(CH3)3CNH2 adsorbed on a (0001) ruthenium surface already carrying 2.5 acetylacetonate groups per square nanometer, 1.59 nm² cell, acac: acetylacetonate by rev-vdW-DF2 => minimum bond length from adsorbed-species nitrogen to surface ruthenium 2.29 angstrom, maximum C–C bond distance in the adsorbate 1.54 angstrom, C–N bond length in the adsorbate 1.51 angstrom
N2 on clean RuAl(110), coverage 1.00 per nm², intact by rev-vdW-DF2 => min. d(N–Ru), adsorbate N to surface Ru 1.97 angstrom
SiCl2N(CH3)2 on CsCl-type RuSi(110) terminated by both Ru and Si by rev-vdW-DF2 => minimum bond length from adsorbed-species nitrogen to surface ruthenium 2.32 angstrom, minimum bond length from adsorbed-species silicon to surface ruthenium 2.36 angstrom, C–N bond length in the adsorbate 1.49 angstrom, N–Si bond length in the adsorbate 1.87 angstrom, Si–Cl bond length in the adsorbate 2.11 angstrom